Computed values

[PET-MAD-S 1.6 (machine-learned potential)] Mn in P63/mmc, (0001) surface, 4.0 Å film: γ_surf = 3.07 J m⁻²
[rVV10] ZrTiSe4 in P2/m, Bi substituting for Ti, 1 in 4: density of states within about 0.4 eV of the Fermi energy = 0.287 states/eV per atom
[LDA] reidite (ZrSiO4) in I41/a, H substituting for O, 1 in 16 (remark: doubtful: it includes the strain energy of another functional's geometry): ΔE_sub = 6.46 eV
[MS-PBEl] 312 MAX phase C2SnZr3, hafnium substitutional on zirconium (Hf_Zr) (3-fold site), 1 of 18 replaced: density of states within about 0.4 eV of the Fermi energy = 0.263 states/eV per atom
[r2SCAN+rVV10] MgInAl in P4/nmm, (100) surface, 7.7 Å film: work function Φ = 3.89 eV
[HSE06] (1 0 0) Ag2AsSe3 surface in #44, 9.1 Å thick (remark: doubtful: it includes the strain energy of another functional's geometry): γ_surf = 0.12 J m⁻²
[PBEsol] Ag5LaZn7 in #5: density of states within about 0.4 eV of the Fermi energy = 0.467 states/eV per atom
[r2SCAN+D3(BJ)-ATM] Al3C3Lu in #194, neutral missing aluminum atom (v_Al) (3-fold site), 56-atom simulation cell (remark: doubtful: the moment doesn't fit the electron count, so bands are partly filled on this k-mesh): net magnetic moment of the simulation cell (spin only) = 2.044 μB, largest local spin magnetic moment μ_spin = 0.400 μB
[LDA] (1 1 0) AlCo2Zr surface in #225, 10.6 Å thick: work function Φ = 4.32 eV
[r2SCAN+rVV10] Co5MoTi6 in #12 (remark: doubtful: the cells may be in different spin or electronic states, so their differences needn't come from the stated change): density of states within about 0.4 eV of the Fermi energy = 0.922 states/eV per atom
[r2SCAN] Cu3InO2 in #72, neutral copper-on-indium antisite defect (Cu_In), 36-atom simulation cell: greatest distance moved by any host atom = 0.486 Å
[r2SCAN] (1 1 0) AlTaTiW surface in #216, 9.0 Å thick: computed band-gap energy = 0.00 eV